Computed values

SrSc₂F₈ (space group #12) | r2SCAN | phonon thermal conductivity κ_ph in the direction where it is highest, from the Boltzmann equation with r2SCAN at 300 K 3.89 W/(m·K)
BiGa2Se4 (space group P4/nnc) | r2SCAN+rVV10 | phonon thermal conductivity κ_ph in the direction where it is highest, from the Boltzmann equation with r2SCAN at 300 K 4.71 W/(m·K)
CaNb₂O₄ (space group #60), temperature: 300 | r2SCAN | phonon thermal conductivity κ_ph in the direction where it is highest, from the Boltzmann equation with r2SCAN at 300 K 22.04 W/(m·K) | direction-averaged phonon thermal conductivity of the isotopically pure crystal at 300 K from the Boltzmann transport equation with r2SCAN 15.38 W/(m·K) | four-phonon contribution to the total scattering rate of heat-carrying phonons at 300 K (BTE, r2SCAN) 3.9 % | MFP below which phonons contribute 50% of κ_lat at 300 K (r²SCAN, BTE) 33.3 nm | BTE-calculated LTC along the a axis at 300 K using r2SCAN 4.49 W/(m·K) | b-axis lattice thermal conductivity at 300 K from the Boltzmann transport equation with r2SCAN 18.83 W/(m·K)
Na₃B₇O₁₂ (space group #2) | r2SCAN | phonon thermal conductivity κ_ph in the direction where it is highest, from the Boltzmann equation with r2SCAN at 300 K 2.26 W/(m·K)
CuAlSeS (space group I212121) | r2SCAN | phonon thermal conductivity κ_ph in the direction where it is highest, from the Boltzmann equation with r2SCAN at 300 K 5.26 W/(m·K)
delafossite copper gallium oxide | r2SCAN | phonon thermal conductivity κ_ph in the direction where it is highest, from the Boltzmann equation with r2SCAN at 300 K 42.21 W/(m·K)
Li2PbGeS4 (space group I-42m) | r2SCAN+rVV10 | phonon thermal conductivity κ_ph in the direction where it is highest, from the Boltzmann equation with r2SCAN at 300 K 0.95 W/(m·K)
Cd2Ge2AsP3 (space group C2) | r2SCAN | phonon thermal conductivity κ_ph in the direction where it is highest, from the Boltzmann equation with r2SCAN at 300 K 11.26 W/(m·K)
ZnAl2Te4 (space group I-4) | r2SCAN | phonon thermal conductivity κ_ph in the direction where it is highest, from the Boltzmann equation with r2SCAN at 300 K 6.60 W/(m·K)
Li₂BeI₄ (space group #121) | r2SCAN+rVV10 | phonon thermal conductivity κ_ph in the direction where it is highest, from the Boltzmann equation with r2SCAN at 300 K 1.33 W/(m·K)
ZnGeAsP (space group #9), temperature: 300 | r2SCAN | phonon thermal conductivity κ_ph in the direction where it is highest, from the Boltzmann equation with r2SCAN at 300 K 24.00 W/(m·K) | direction-averaged phonon thermal conductivity of the isotopically pure crystal at 300 K from the Boltzmann transport equation with r2SCAN 23.51 W/(m·K) | four-phonon contribution to the total scattering rate of heat-carrying phonons at 300 K (BTE, r2SCAN) 7.6 % | MFP below which phonons contribute 50% of κ_lat at 300 K (r²SCAN, BTE) 261.0 nm | BTE-calculated LTC along the a axis at 300 K using r2SCAN 22.74 W/(m·K) | b-axis lattice thermal conductivity at 300 K from the Boltzmann transport equation with r2SCAN 21.27 W/(m·K)
Na₃CuO₂ (space group #136) | r2SCAN | phonon thermal conductivity κ_ph in the direction where it is highest, from the Boltzmann equation with r2SCAN at 300 K 3.20 W/(m·K)
Al4SbAs3 (space group P-43m) | r2SCAN+rVV10 | phonon thermal conductivity κ_ph in the direction where it is highest, from the Boltzmann equation with r2SCAN at 300 K 52.79 W/(m·K) | increase in lattice thermal conductivity on isotopic purification at 300 K (dispersion-corrected r2SCAN) 1.66 %
kesterite-type copper zinc tin sulfide | r2SCAN | phonon thermal conductivity κ_ph in the direction where it is highest, from the Boltzmann equation with r2SCAN at 300 K 9.62 W/(m·K)
MgCdSeS (space group P3m1) | r2SCAN | phonon thermal conductivity κ_ph in the direction where it is highest, from the Boltzmann equation with r2SCAN at 300 K 10.70 W/(m·K)
ordered GeSe₀.₈₇₅S₀.₁₂₅ (space group #2) | r2SCAN+rVV10 | phonon thermal conductivity κ_ph in the direction where it is highest, from the Boltzmann equation with r2SCAN at 300 K 6.68 W/(m·K)
Y₃InS₆ (space group #58) | r2SCAN | phonon thermal conductivity κ_ph in the direction where it is highest, from the Boltzmann equation with r2SCAN at 300 K 2.67 W/(m·K)
Li₂CdGeS₄ (space group #31), temperature: 300 | r2SCAN | phonon thermal conductivity κ_ph in the direction where it is highest, from the Boltzmann equation with r2SCAN at 300 K 6.10 W/(m·K) | direction-averaged phonon thermal conductivity of the isotopically pure crystal at 300 K from the Boltzmann transport equation with r2SCAN 5.01 W/(m·K) | four-phonon contribution to the total scattering rate of heat-carrying phonons at 300 K (BTE, r2SCAN) 10.0 % | MFP below which phonons contribute 50% of κ_lat at 300 K (r²SCAN, BTE) 110.7 nm | BTE-calculated LTC along the a axis at 300 K using r2SCAN 6.10 W/(m·K) | b-axis lattice thermal conductivity at 300 K from the Boltzmann transport equation with r2SCAN 3.58 W/(m·K)
rhombohedral aluminium carbide | r2SCAN | phonon thermal conductivity κ_ph in the direction where it is highest, from the Boltzmann equation with r2SCAN at 300 K 28.51 W/(m·K)
wurtzite magnesium telluride | r2SCAN+rVV10 | phonon thermal conductivity κ_ph in the direction where it is highest, from the Boltzmann equation with r2SCAN at 300 K 15.10 W/(m·K)
Ag2CdSiTe2Se2 (space group P1), temperature: 300 | r2SCAN | phonon thermal conductivity κ_ph in the direction where it is highest, from the Boltzmann equation with r2SCAN at 300 K 0.60 W/(m·K) | direction-averaged phonon thermal conductivity of the isotopically pure crystal at 300 K from the Boltzmann transport equation with r2SCAN 0.54 W/(m·K) | four-phonon contribution to the total scattering rate of heat-carrying phonons at 300 K (BTE, r2SCAN) 26.2 % | MFP below which phonons contribute 50% of κ_lat at 300 K (r²SCAN, BTE) 21.7 nm | BTE-calculated LTC along the a axis at 300 K using r2SCAN 0.55 W/(m·K) | b-axis lattice thermal conductivity at 300 K from the Boltzmann transport equation with r2SCAN 0.54 W/(m·K)
Ba3AlO5 (space group Pnma), temperature: 300 | r2SCAN (remark: without scattering by spins) | phonon thermal conductivity κ_ph in the direction where it is highest, from the Boltzmann equation with r2SCAN at 300 K 1.88 W/(m·K) | direction-averaged phonon thermal conductivity of the isotopically pure crystal at 300 K from the Boltzmann transport equation with r2SCAN 1.71 W/(m·K) | BTE-calculated LTC along the a axis at 300 K using r2SCAN 1.69 W/(m·K) | b-axis lattice thermal conductivity at 300 K from the Boltzmann transport equation with r2SCAN 1.88 W/(m·K) | c-axis lattice thermal conductivity at 300 K from the Boltzmann transport equation with r2SCAN 1.54 W/(m·K)
Zn₅In₂Te₈ (space group #119) | r2SCAN | phonon thermal conductivity κ_ph in the direction where it is highest, from the Boltzmann equation with r2SCAN at 300 K 4.23 W/(m·K)
Bi2Al4O9 (space group Pbam) | r2SCAN | phonon thermal conductivity κ_ph in the direction where it is highest, from the Boltzmann equation with r2SCAN at 300 K 9.48 W/(m·K) | r2SCAN isotope effect P = (κ_pure − κ_nat)/κ_nat on the lattice thermal conductivity at 300 K 0.4 %